{"compound": "ScHf₃Te₈", "space_group": "C2/m", "system": "sheet, 2 layers", "method": "HSE06+D3(BJ)", "remark": "doubtful", "work function [eV]": 5.67}
{"compound": "Ti₃Nb₂Ru₅", "space_group": "P4/mmm", "system": "(110)-oriented surface, 4.3 Å film", "method": "hybrid DFT (HSE06)", "work function [eV]": 4.36}
{"compound": "ScWO4", "space_group": "Cmmm", "system": "(010) surface, 13.9 Å film", "method": "DFT (PBEsol)", "work function [eV]": 4.41}
{"compound": "NiCu4Al2", "space_group": "Cm", "system": "(010) surface, 8.9 Å film", "method": "DFT (PBEsol)", "work function [eV]": 4.62}
{"compound": "Ca₂LaIr", "space_group": "Pnma", "system": "(100)-oriented surface, 7.5 Å film", "method": "DFT (r2SCAN)", "work function [eV]": 2.65}
{"compound": "VWAl", "space_group": "P3m1", "system": "(11-20) surface, 4.3 Å film", "method": "DFT (PBEsol)", "work function [eV]": 4.68}
{"compound": "Ti₂PtNiAl₂", "space_group": "P6̄m2", "system": "(112̄0)-oriented surface, 4.3 Å film", "method": "HISS", "work function [eV]": 4.60}
{"compound": "Cu₂Sb₃", "space_group": "R3̄c", "system": "(101̄1)-oriented surface, 14.0 Å film", "method": "DFT (PBEsol)", "work function [eV]": 4.50}
{"compound": "RuPt", "space_group": "P6̄m2", "system": "(112̄0)-oriented surface, 4.1 Å film", "method": "DFT (PBEsol)", "work function [eV]": 5.16}
{"compound": "BaIr2Sn2", "system": "(010) film, about 12 Å thick (on the ordered crystal's own axes), with Pb for the outermost Sn", "method": "DFT (PBEsol)", "work function [eV]": 3.77}
{"compound": "MgYAlGe₂", "space_group": "P3m1", "system": "(112̄0)-oriented surface, 6.4 Å film", "method": "DFT (PBEsol)", "work function [eV]": 4.26}
{"compound": "TaMoS₂Se₂", "space_group": "P2/m", "system": "sheet, 1 layer", "method": "DFT (r2SCAN)", "remark": "doubtful", "work function [eV]": 5.97}
{"compound": "TaPd₃", "space_group": "P2₁/m", "system": "(001)-oriented surface, 9.0 Å film", "method": "DFT (r2SCAN)", "work function [eV]": 4.80}
{"compound": "TiFeCoGa", "space_group": "F4̄3m", "system": "(110)-oriented surface, 4.1 Å film", "method": "DFT (PBEsol)", "work function [eV]": 4.33}
{"compound": "ScPt₂Si", "space_group": "Cmcm", "system": "(010)-oriented surface, 9.8 Å film", "method": "vdW-DF-cx", "work function [eV]": 3.22}
{"compound": "Ru₂CoAl₂", "space_group": "I4/mmm", "system": "(001)-oriented surface, 7.0 Å film", "method": "DFT (r2SCAN)", "remark": "doubtful", "work function [eV]": 3.32}
{"compound": "Pd2Au6Al", "space_group": "C2/m", "system": "(100) surface, 7.0 Å film", "method": "r2SCAN+SOC", "work function [eV]": 5.00}
{"compound": "SrIrCoB₂", "space_group": "I4̄m2", "system": "(100)-oriented surface, 3.7 Å film", "method": "HSE12s", "remark": "doubtful", "work function [eV]": 4.57}
{"compound": "CoPt₂Ni₃", "space_group": "Cm", "system": "(010)-oriented surface, 5.3 Å film", "method": "hybrid DFT (HSE06)", "remark": "doubtful: the cells may differ in a second way, such as a distortion that only some of them made, so their differences needn't come from the stated change", "work function [eV]": 4.56}
{"compound": "Zr₂CrZn", "space_group": "P4/mmm", "system": "(110)-oriented surface, 9.2 Å film", "method": "DFT (PBEsol)", "work function [eV]": 4.10}
{"compound": "CoGa₂Al₆", "space_group": "Immm", "system": "(110)-oriented surface, 13.5 Å film", "method": "DFT (LDA)", "work function [eV]": 4.35}
{"compound": "BaPdGe3", "space_group": "I4mm", "system": "(100) surface, 4.5 Å film", "method": "optB88-vdW", "work function [eV]": 3.82}
{"compound": "TiTa₂NbMo₄", "space_group": "R3̄m", "system": "(112̄0)-oriented surface, 6.8 Å film", "method": "DFT (PBEsol)", "work function [eV]": 4.75}
{"compound": "TiV₅", "space_group": "C2/m", "system": "(110)-oriented surface, 3.6 Å film", "method": "HSEsol", "work function [eV]": 4.05}
{"compound": "HfNi₂Cu", "space_group": "I4/mmm", "system": "(100)-oriented surface, 5.6 Å film", "method": "AM05", "work function [eV]": 3.75}
{"compound": "BaGa2Ge2", "space_group": "P-3m1", "system": "(10-11) surface, 6.7 Å film", "method": "DFT (LDA)", "remark": "doubtful", "work function [eV]": 3.30}
{"compound": "half-Heusler TiIrAs", "space_group": "F-43m", "system": "(110) surface, 10.4 Å film", "method": "DFT (r2SCAN)", "work function [eV]": 4.23}
{"compound": "UBiTe", "space_group": "P4/nmm", "system": "(100) surface, 6.5 Å film", "method": "hybrid DFT (HSE06)", "work function [eV]": 4.30}
{"compound": "tellurium (Te)", "space_group": "Pm3̄m", "system": "(001)-oriented surface, 6.5 Å film", "method": "DFT (LDA)", "work function [eV]": 4.88, "lab value": "Te (P3121): work function = 4.7 eV (contact potential)"}
{"compound": "HfZrCSb", "space_group": "P-3m1", "system": "(11-20) surface, 6.8 Å film", "method": "hybrid DFT (HSE06)", "work function [eV]": 3.79}
{"compound": "SrPd4Bi2", "system": "(001) film, about 11 Å thick (on the ordered crystal's own axes), with Sb for the outermost Bi", "method": "N12", "work function [eV]": 3.59}
{"compound": "Rb2PtTe2", "space_group": "Immm", "system": "(100) surface, 10.0 Å film", "method": "HISS+SOC", "remark": "doubtful", "work function [eV]": 3.33}